| Compound | Symmetry | Theory | Remark | Formation energy from the elements [eV atom⁻¹] |
|---|---|---|---|---|
| SrIrCuZn | R3m | optB88-vdW | - | -0.24 |
| AlGa2SbO7 | Cm | SevenNet-0 (machine-learned potential) | - | -1.83 |
| SrAl2Y | Fm-3m | hybrid DFT (HSE06) | - | -0.21 |
| As1 Be1 Cs1 | P4/nmm | WC | - | -0.34 |
| Al1 Ba1 O6 Sr1 W1 | F-43m | DFT-LDA | - | -3.25 |
| Au1 Li1 O2 | C2/m | hybrid DFT (HSE06) | - | -0.80 |
| InYO2 | R-3m | DFT-LDA | - | -1.87 |
| K4 Rb4 S3 Se1 | Pm | DFT (r2SCAN) | - | -1.27 |
| Ca1 Mg6 Sc1 | P-6m2 | PET-OMat-S (machine-learned potential) | - | -0.03 |
| C2 S1 V4 Zn1 | P-6m2 | SG4 | - | -0.64 |
| MoTi2Al | Fm-3m | DFT (r2SCAN) | - | -0.36 |
| Ag7 Ir1 | Fm-3m | r²SCAN+rVV10 | - | 0.17 |
| S2 Se2 Ti1 W1 | P-6m2 | rVV10 | - | -0.87 |
| GaAl3N3P | Amm2 | PET-OMat-S (machine-learned potential) | - | -0.81 |
| S1 Sc1 Se1 Y1 | Cm | DFT-LDA | doubtful: it includes the strain energy of another functional's geometry | -2.05 |
| N3 Ti2 Y1 | P-3m1 | vdW-DF2 | - | -1.66 |
| Ag1 Au4 Sn1 | F-43m | hybrid DFT (HSE06) | - | 0.03 |
| C1 Hf4 N3 | Pm-3m | SevenNet-l3i5 (machine-learned potential) | - | -1.64 |
| Al2 Ge2 La1 | I4/mmm | PET-MAD-S 1.6 (machine-learned potential) | - | -0.47 |
| Ag3 In3 Se1 Te5 | Cm | PET-OMAD-S (machine-learned potential) | - | -0.20 |
| Ag1 Cl5 Li4 | R3m | r²SCAN+D3(BJ) | doubtful: it includes the strain energy of another functional's geometry | -1.80 |
| Hg2GeTe4 | I-4 | vdW-DF3-opt1 | - | -0.06 |
| Nb2 Rh1 Ta3 | P4/mmm | r²SCAN+SOC | - | -0.20 |
| ordered CaSe0.8Te0.2 | Immm | DFT (r2SCAN) | - | -2.23 |